Ti2Si2AsSe [No. 99] by r2SCAN => n(Ti 3d) per atom summed over filled states 3.0, occupied Ti 3d band centre relative to E_F -2.17 eV, n(Si 3p) per atom summed over filled states 2.9, n(As 4s) per atom summed over filled states 1.7, occupied As 4s band centre relative to E_F -10.80 eV, n(As 4p) per atom summed over filled states 3.6
Cs2NpO2Br4 [No. 12] by r²SCAN+U => ΔH_f -2.1 eV atom⁻¹
In4GeS3 [No. 59] by r²SCAN+rVV10 => mean atoms-in-molecules (AIM) basin volume for In 22.4 Å3, mean atoms-in-molecules (AIM) basin volume for Ge 28.8 Å3, mean atoms-in-molecules (AIM) basin volume for S 28.3 Å3
ZrFe4Sb [No. 216] by r2SCAN => ε′(633 nm) 7.5, imaginary part of the dielectric constant at a wavelength of 633 nm 30